- PtPdSi2 (P21/m), Ge substituting for Si (site 1 of 2), under -3% of biaxial strain in the (010) plane (on the ordered crystal's own axes), 6.25% Ge: DFT (PBEsol) average DOS within approximately ±0.4 eV of the Fermi level 0.230 states/eV per atom
- SnCd5 (#155), neutral V_Cd (next to 10 Cd and 2 Sn), 24 atoms per supercell: DFT (LDA) (remark: doubtful) average DOS within approximately ±0.4 eV of the Fermi level 0.354 states/eV per atom
- Re2C (#194), neutral O_i, 24 atoms per supercell: DFT (LDA) average DOS within approximately ±0.4 eV of the Fermi level 0.361 states/eV per atom
- face-centered cubic tin: DFT (LDA) (remark: doubtful) average DOS within approximately ±0.4 eV of the Fermi level 0.602 states/eV per atom
- IrPd3La2Ge4 (#99): DFT (PBE) average DOS within approximately ±0.4 eV of the Fermi level 0.589 states/eV per atom
- 6R-tantalum disulfide, neutral B_i, 24 atoms per supercell: vdW-DF average DOS within approximately ±0.4 eV of the Fermi level 0.421 states/eV per atom
- ZrPtSe3Te (P3m1), neutral Se-on-Pt antisite, 24-atom cell: DFT (PBEsol) (remark: doubtful: the average over energy may be far from the value at the Fermi level itself, and can even change the other way) average DOS within approximately ±0.4 eV of the Fermi level 0.258 states/eV per atom
- Ag2ScLi2 (#12), neutral V_Sc, 30 atoms per supercell: DFT (PBEsol) average DOS within approximately ±0.4 eV of the Fermi level 0.502 states/eV per atom
- ordered Mg0.75Cd0.25 (#194), neutral V_Cd, 24 atoms per supercell: r2SCAN+D3(BJ) (remark: doubtful) average DOS within approximately ±0.4 eV of the Fermi level 0.342 states/eV per atom
- In4CN3 (#221), As_C, 1 out of 4: PBE+D3 average DOS within approximately ±0.4 eV of the Fermi level 0.302 states/eV per atom
- MnP-type palladium monosilicide, Ag_Pd, 1 out of 16: DFT (PBEsol) average DOS within approximately ±0.4 eV of the Fermi level 0.289 states/eV per atom
- IrCoNiSi6 (#44): DFT (PBE) average DOS within approximately ±0.4 eV of the Fermi level 0.255 states/eV per atom
- Ni2YSi2 (#139): DFT (r2SCAN) average DOS within approximately ±0.4 eV of the Fermi level 0.570 states/eV per atom
- Ga13Ge2 (R-3m): r2SCAN+SOC (remark: doubtful) average DOS within approximately ±0.4 eV of the Fermi level 0.250 states/eV per atom
- In4Ag6AuNi (#8): revTPSS average DOS within approximately ±0.4 eV of the Fermi level 0.356 states/eV per atom
- Al2Li3 (#166), Pb_Al, 1 out of 14: DFT (PBE) average DOS within approximately ±0.4 eV of the Fermi level 0.186 states/eV per atom
- WNbSSe3 (#156), neutral V_Nb, 24 atoms per supercell: PBE+D3(BJ) average DOS within approximately ±0.4 eV of the Fermi level 0.315 states/eV per atom
- RuNi (R-3m), Pt substituting for Ni, under -0.8% of biaxial strain in the (0001) plane ({111} on the underlying cubic axes), 25% Pt: DFT (PBE) average DOS within approximately ±0.4 eV of the Fermi level 1.321 states/eV per atom
- CuNiSb2 (#164), Al_Ni, x_Al = 25%: DFT (r2SCAN) average DOS within approximately ±0.4 eV of the Fermi level 0.393 states/eV per atom
- Ga3Mg (#194), Pb_Mg, 1 out of 6: AM05 average DOS within approximately ±0.4 eV of the Fermi level 0.423 states/eV per atom
- Bi2Pd (I4/mmm), As substituting for Bi, under -1.2% of biaxial strain in the (001) plane, 1 in 18: vdW-DF-C09 average DOS within approximately ±0.4 eV of the Fermi level 0.385 states/eV per atom
- WVSe2Te2 (P-6m2): optB88-vdW average DOS within approximately ±0.4 eV of the Fermi level 0.325 states/eV per atom, spin polarization around the Fermi energy -24.90 %, highest spin moment of any atom 0.904 μ_B
- WIn3 (#225): DFT (PBE) average DOS within approximately ±0.4 eV of the Fermi level 1.112 states/eV per atom, frequency of the highest optical mode at Γ in the computed cell 118.2 cm^-1
- Sc5YN6 (#164): DFT (PBEsol) average DOS within approximately ±0.4 eV of the Fermi level 0.040 states/eV per atom
- Hf6ZrN7 (C2/m), C substituting for N (site 2 of 4), 7.14% C: DFT (PBE) average DOS within approximately ±0.4 eV of the Fermi level 0.294 states/eV per atom
- Ta4CN (#164), neutral V_C, 24 atoms per supercell: DFT (PBEsol) average DOS within approximately ±0.4 eV of the Fermi level 0.465 states/eV per atom
- NbScB4 (#47), S_B (site 2 of 2), 1 out of 16: DFT (PBE) average DOS within approximately ±0.4 eV of the Fermi level 0.266 states/eV per atom
- NbTa3C3 (#160): DFT (PBE) average DOS within approximately ±0.4 eV of the Fermi level 0.321 states/eV per atom
- beta-brass (ZnCu) (#221), Li_Zn, x_Li = 6.25%: DFT (r2SCAN) average DOS within approximately ±0.4 eV of the Fermi level 0.249 states/eV per atom
- antiperovskite AlMn3N (#221): DFT (PBEsol) average DOS within approximately ±0.4 eV of the Fermi level 0.767 states/eV per atom, spin polarization around the Fermi energy -19.99 %, highest spin moment of any atom 0.949 μ_B
- HfNbN2 (P3m1), neutral N vacancy, 36-atom cell: DFT (PBEsol) average DOS within approximately ±0.4 eV of the Fermi level 0.371 states/eV per atom
- Si6C5Ge (#8), Ga_Si (site 2 of 6), x_Ga = 5.56%: DFT (r2SCAN) average DOS within approximately ±0.4 eV of the Fermi level 0.054 states/eV per atom